Simulation summary

Within r2SCAN+rVV10 + harmonic transition-state theory on rescaled r2SCAN geometries and vibrations, Fᵢ migration in O2 Ru1 in #136 (in the fastest direction, along [001]) (remark: not checked against measurements; run without spin, though r2SCAN would give the crystal moments; one saddle of the network is mostly a move of host atoms, with an assumed prefactor; an unconverged hop may be higher; a lower path may have been missed; most of the impurity would be trapped at vacancies, so a measured diffusivity would be lower) is found to have a log10 of the diffusion coefficient in m²/s at 100 °C of -9.2, a log10 of the diffusion coefficient in m²/s at 400 °C of -8.4, a log10 of the diffusion coefficient in m²/s at 800 °C of -8.0, an Arrhenius activation energy Ea of diffusion at 400 °C of 0.13 eV and a log10 D0 (D0 in m²/s, T = 400 °C) of -7.4.
Within HSE06 on r2SCAN geometries, a Ga atom (bonded to 5 O at 1.86 to 1.99 Å) in In-Ga-O in the amorphous phase (In:Ga at. ratio 1:1) (defect-free, quenched sample 6) (remark: such values missed their lab check; a learned potential made the glass) is found to have a ⁷¹Ga QCC (C_Q) of 23.7 MHz.
gaseous NbCl4(OiPr) (name: tetrachloro(isopropoxo)niobium) was studied in ωB97M-V//ωB97X-D3(BJ), where its anion relaxation energy (E_relaxed − E_neutral geometry) equals -1.01 eV.
Within LAK on r2SCAN geometries, wurtzite CdSe (P6₃mc) containing 1.1×10²¹ cm⁻³ of Cl on the Se site (6.25% substitution) (periodic array of neutral dopants, at the undoped r2SCAN+rVV10 lattice, no spin-orbit coupling) (remark: not checked against measurements) is found to have a Fermi level relative to the conduction band minimum in the rigid-band model of the undoped host with the same number of electrons of 1.420 eV and a rigid-band density of states at the Fermi level of the undoped host at the same electron concentration of 2.1e+21 per eV per cm³.
A Zn atom (bonded to 3 O of the surface) of the adsorbed product of the step ZnEt* → Zn* + Et* (earlier: ZnEt2 dissociates at its bond to Et) on bare (1̄11) surface of monoclinic ZrO₂ (coverage 0.75 per nm²) was studied in r2SCAN on r2SCAN+rVV10 geometries (remark: the product may have lower forms; less sure, as electrons probably drifted into a level that the hole pulls down), where its q_Bader(Zn) with the core hole (hole charge included) equals 1.68 e and its extra electrons in the adsorbate's Bader volumes with the core hole relative to the ground state (overestimate of charge transfer) equals 0.35.
Within DD-PBE0 on HSE06 geometries, substitutional Al neighboring the vacancy in cubic diamond (C) (charge -1, spin 1, about D3d symmetry, nucleus: C with 4 C at 1.53 to 1.55 Å, 2.45 Å from the atom with the most spin, mean of 12 alike) is found to have a ¹³C isotropic hyperfine parameter a_iso of 4.79 MHz, a ¹³C anisotropic hyperfine parameter b (A∥ = a + 2b) of 1.27 MHz and a spin-up minus spin-down electron count in the atom's Voronoi cell of 0.017 electrons.
Within r2SCAN on r2SCAN+rVV10 geometries, a Cl atom (bonded to 2 Hf of the surface) of reacted GeCl4 (split into Cl3Ge (on Hf and O) and Cl (on Hf)) on bare (1̄11) surface of monoclinic HfO₂ (coverage 0.76 per nm²) (remark: other products may be lower) is found to have a Bader charge on Cl in the ground state of -0.72 e, a q_Bader(Cl) with the core hole (hole charge included) of 0.01 e and an extra electrons in the adsorbate's Bader volumes with the core hole relative to the ground state (overestimate of charge transfer) of 0.23.
An O atom (bonded to 2 In and 2 Zn; 2.94 Å from the defect) at interstitial H (charge -1; as H on metal; nearest metals Zn at 1.6 Å, In at 2.6 Å, Zn at 2.7 Å, Ga at 3.1 Å and Zn at 3.1 Å) in In-Ga-Zn oxide (amorphous, 5:1:6 metal atomic ratio) was studied in DFT (r2SCAN) (remark: not checked against measurements; a learned potential made the glass; usually not the lowest form at this charge; includes a lasting rearrangement of the glass; without the cell's charged background, about 0.2 eV higher per unit of positive charge; with the core hole its sign may differ), where its O 1s binding energy shift in the initial-state approximation, relative to the O mean in the pristine film equals -0.12 eV and its initial-state oxygen 1s core-electron binding energy minus that of the same atom without the defect equals -0.12 eV.
Ti on Si's site next to a vacancy of N in β-Si3N4 in P63/m (on the N site with 3 Si neighbours at a mean 1.74 Å, net spin 1 μB at charge -2 and 2 μB at charge -3) was studied in DD-r2SCAN + one-dimensional multiphonon theory with HSE06 coupling (remark: the spin is unsure; the repulsion is overstated; such values missed their lab check badly, and real capture can be far faster), where its direct multiphonon-emission cross section for conduction-band electron capture at room temperature, q = -2 equals 1.7e-20 cm².
Within RPBE//rev-vdW-DF2, the reaction CH3CHCH3* → CH3CHCH2* + H* on N/Ti-terminated TiN(100) is found to have an activation barrier relative to the adsorbed reactant of 1.29 eV.
A Cu interstitial in beta-Ga₂O₃ (charge +1) was studied in HSE06 (partly with r2SCAN force constants) + T-matrix (remark: not checked against measurements; the defect's scattering is probably a little low; a charged defect's resonance can depend on the cell's size), where its lowest frequency of resonant phonon scattering, identified from phase shifts, sharp or broad equals 1.9 THz.
Within TASK on r2SCAN geometries, Sb-doped GaN (P63mc, 6.25% of N sites substituted, 2.7×10²¹ cm⁻³) (periodic array of neutral dopants, at the undoped r2SCAN lattice, no spin-orbit coupling) (remark: not checked against measurements; the valence band edge is ill-defined) is found to have a calculated ε̄ − EV of the second-lowest in-gap impurity band of 0.93 eV, a calculated bottom of the second-lowest impurity band in the gap above the valence band edge of 0.62 eV, a calculated E_top of the second-lowest in-gap impurity band − E_VBM of 2.25 eV, a filling of the second-lowest impurity band in the gap of 100 %, a Sb-projected weight of the second-lowest impurity band within the bandgap of 39 % and a projection onto Sb's neighbours of the second-lowest in-gap impurity band of 20 %.
Within r2SCAN on HSE06 geometries, Al on Ga's site next to F on N's site in wurtzite GaN in P63mc (charge +1, spin 1/2, about Cs symmetry, nucleus: Ga with 4 N at 1.94 to 1.95 Å, 3.13 Å from the atom with the most spin, mean of 2 alike) (remark: this charge is never the stable one; the isotropic part lacks core polarization; in a test radical the isotropic part was over 25% off the all-electron value) is found to have a ⁶⁹Ga isotropic hyperfine coupling of 61.2 MHz and a Ga-69 dipolar hyperfine constant A_dip (A∥ = A_iso + 2A_dip) of 2.68 MHz.
Within DFT (r2SCAN), a Ga atom (bonded to 4 O; 2.70 Å from the defect) at interstitial H (charge -1; as a hydroxyl; nearest metals Zn at 2.4 Å, In at 2.5 Å, In at 2.5 Å, Ga at 2.7 Å and Ga at 2.7 Å) in In-Ga-Zn oxide (amorphous, 2:3:1 metal atomic ratio) (remark: not checked against measurements; a learned potential made the glass; metals trap two of the electrons, and in HSE06 such forms are almost never as stable as charge +1; without the cell's charged background, about 0.2 eV higher per unit of positive charge; with the core hole its sign may differ) is found to have a Ga 1s binding energy shift in the initial-state approximation, relative to the Ga mean in the pristine film of -0.26 eV and an initial-state gallium 1s core-electron binding energy minus that of the same atom without the defect of -0.18 eV.
Cleavage through a sheet of P on N sites in the (10-10) plane of TaN in P-6m2 (WC-type structure, 2.95 P per nm² or 1 per 4 primitive cells of the plane, neutral cell, cut between atomic planes 1.70 Å apart, with N outermost on one side and Ta on the other, with P on the relaxed surface after cleaving, on the side cut with Ta outermost) was studied in DFT (r2SCAN) (remark: r2SCAN probably overstates the clean faces' magnetism), where its QTAIM atomic charge q(P) equals -1.16 e, its nearest P–Ta separation equals 2.556 Å and its height h_P above the highest host surface atom equals 1.13 Å.
Within G0W0@ωB97X-D3(BJ)//ωB97X-D3(BJ), gaseous GaCl2(AsH3) (name: (arsine)dichlorogallium) (remark: not checked against measurements) is found to have a binding energy of occupied level 13, counted from the highest, with levels of like energy grouped of 24.1 eV, a binding energy of occupied level 14, counted from the highest, with levels of like energy grouped of 24.4 eV, a binding energy of occupied level 15, counted from the highest, with levels of like energy grouped of 26.7 eV and a binding energy of occupied level 16, counted from the highest, with levels of like energy grouped of 26.7 eV.
the reaction Al(CH₃)₃* → Al(CH₃)₂* + CH₃* on Al/Rh-terminated RhAl(110) precovered with 3.0 PF₃ per nm² (1.01 nm² cell) was studied in rev-vdW-DF2, where its length of the breaking Al-C bond in the transition state equals 3.31 Å, its rigid-slab imaginary frequency at the first-order saddle point, given as a positive number equals 82 cm⁻¹, its Bader charge on the adsorbate in the transition state (net) equals 0.35 e and its ΔZPE‡ (forward) equals -0.04 eV.
Within transition-state theory on ωB97M-V//r2SCAN+rVV10 with a CCSD(T) cluster correction, the ligand transfer O* + SiF4 → O-SiF3* + F*, which hands F to a top Si atom (originally bonded to 4 O) on a-SiO₂ with free OH at 1.4 per nm² (1.45 nm² cell) (remark: not checked against measurements; one patch of a glass that a learned potential made; the site is in a strained three-membered ring; the surface is metastable, as it has a lower form) is found to have a log10 of the reaction rate per free site (s⁻¹) from the gas at 1 Torr and 150 °C of -8.0, a log10 of the reaction rate per free site (s⁻¹) from the gas at 1 Torr and 250 °C of -6.2, a log10 of the reaction rate per free site (s⁻¹) from the gas at 1 Torr and 350 °C of -5.1, a log10(k/s⁻¹) from the adsorbed state at 150 °C of -2.2, a log10(k/s⁻¹) from the adsorbed state at 250 °C of 0.4 and a log10(k/s⁻¹) from the adsorbed state at 350 °C of 2.2.
Within HSE06//r2SCAN+rVV10, the reaction H(surface) + 1/2 F2(g) → F(surface) + 1/2 H2(g) on H-passivated Ge(111) (one H per top Ge atom) in which 0.8 H/nm² have been swapped for F (1.25 nm² cell) (remark: r2SCAN+rVV10 missed its lab check on metals) is found to have an avg. reaction energy, zero to current coverage of -3.13 eV.
Within DD-PBE0 on HSE06 geometries, Mg on the Si site neighboring P on the Si site in 4H-SiC in #186 (4H polytype, charge 0, spin 1/2, on the quasi-cubic site of Si and the quasi-cubic site of Si, about C1 symmetry, nucleus: Si with 4 C at 1.87 to 1.89 Å, 1.87 Å from the atom with the most spin) is found to have a spin-up minus spin-down electron count in the atom's Voronoi cell of 0.007 electrons.
Within PBE0-D3(BJ)//ωB97X-D3(BJ), the NbF₄ + GeH₃F abstraction channel of the gas-phase NbF₅ + GeH₃ reaction (remark: the same calculation in ωB97M-V missed its lab check on activation energies) is found to have an activation enthalpy ΔH‡ at 298 K for the doublet pathway from isolated reactants of 7.3 kJ mol⁻¹.
the Sc_Ni defect 4.3 Å beneath the Al-terminated (100) surface of NiAl was studied in rev-vdW-DF2, where its perpendicular height of scandium measured from the outermost atoms of the clean surface equals -4.11 Å, its off-center displacement of Sc equals 0.19 Å, its distance between Sc and the closest Ni atom equals 2.59 Å, its distance between Sc and the closest Al atom equals 2.71 Å, its atoms-in-molecules (AIM) charge of scandium equals 1.15 e and its Δr_max (host atoms) equals 0.40 Å.
Within DD-RSH-CAM, a Ti interstitial in O4 Sn1 Zn2 in #91 (remark: a lower state may be missing; the guest may have taken a host atom's site; this method missed its lab check on levels) is found to have a 0–0 transition energy for hole capture starting from charge state +3 of 3.06 eV, a Franck-Condon shift dFC for capture of a hole by a center of charge +3 of 1.17 eV, an average phonon energy ⟨ħω⟩ for hole trapping at a defect of charge +3 of 72 meV, a lower-bound estimate of the Huang–Rhys parameter S for hole trapping in charge state +3 of 16.2, a classical hole capture barrier (q = +3) of 0.77 eV and a PL peak position for radiative hole capture by the +3 charge state of 1.90 eV.
Within r2SCAN+rVV10, one Pb atom on free-standing monolayer 1T-ZrS2 with one S vacancy in the upper face (where it lands from above) (remark: this method missed its lab check) is found to have a height above the mid-plane of the sheet of 2.57 Å.